DFT results

SbScSeTe<sub>2</sub> (R3m), two-dimensional crystal, 2-layer slab by PBE+D3(BJ) (remark: doubtful) => electronic density of states near the Fermi level (within about 0.2 eV) 0.207 states/eV per atom
lead(II) oxide (P4/nmm), two-dimensional crystal, 1-layer by MACE-MPA-0 (machine-learned potential) (remark: doubtful: it includes the strain energy of another functional's geometry) => E<sub>form</sub> -1.24 eV per atom
GeO<sub>6</sub>Si<sub>2</sub> (C2) by rigid-ion Morse (force field) => volume 13.7 A^3/atom
alpha-zirconium monosilicide(100), 6.9-Å-thick slab by DFT-PBE => WF 2.72 eV